Calculated properties

When a surface O atom (bonded to 3 Hf, and to Si of the adsorbate; 1.4 Å below the adsorbate-free surface's top heavy atom) beside the adsorbed product of the step O-SiH2(NHtBu)* + H2O → O-SiH2(OH)* + tBuNH2 (earlier: SiH2(NHtBu)2 binds at O-H and loses NHtBu as tBuNH2) on hydroxylated monoclinic HfO2(-111), with 2.3 terminal OH and 2.3 bridging OH per nm² (coverage 0.76 per nm²) is calculated with r²SCAN on r²SCAN+rVV10 geometries (remark: the product may have lower forms), the Bader atomic charge q(O) in the electronic ground state is -1.47 e and the Bader charge of O with the core hole (hole charge included) is -0.89 e.
We ran r²SCAN on r²SCAN+rVV10 geometries on an O atom (bonded to O and Si of the surface) of adsorbed atomic O on α-cristobalite SiO2(101) (Si-H density 4.9 nm⁻²) (adsorbate coverage of 0.61 per nm²) (remark: at best metastable, as a reacted form is lower; a bond of the surface opens; less sure, as electrons probably drifted into a level that the hole pulls down) and found that its Bader charge of O with the core hole (hole charge included) is -0.46 e and its core-hole-induced increase in the adsorbate's Bader electron count (overestimates CT) is 0.64.
When a surface O atom (bonded to O and 5 La; 3.5 Å below the adsorbate-free surface's top heavy atom) beside reacted F2 (split into 2 × F (on La)) on hydroxylated (0001) slab of hexagonal La2O3 (OH coverage: 10.0 nm⁻²) (adsorbate coverage of 0.83 per nm²) is calculated with r²SCAN on r²SCAN+rVV10 geometries (remark: one of several forms of this termination; the surface is metastable, as it has a lower form; other products may be lower; a little less sure, as it converged slowly), the Bader charge of O with the core hole (hole charge included) is -0.45 e.
When the Zn(Al)–F(O) center in corundum (Al2O3) (net charge -2 e) is calculated with DFT-r2SCAN, the 3-atom average of the O net atomic charge (Bader) at 2.9 Å from the defect center is -1.69 e, the Bader charge on a single O atom at 3.0 Å from the defect centre, the lower of 2 distinct values there is -1.71 e, the q_Bader(O) for one atom 3.0 Å from the defect center (higher of 2 distinct values at this distance) is -1.61 e, the Bader effective charge of an individual Al atom at a distance of 3.1 Å from the defect center is 2.53 e, the Bader effective charge of an individual O atom at a distance of 3.1 Å from the defect center is -1.68 e and the Bader effective charge of an individual Al atom at a distance of 3.4 Å from the defect center is 2.53 e.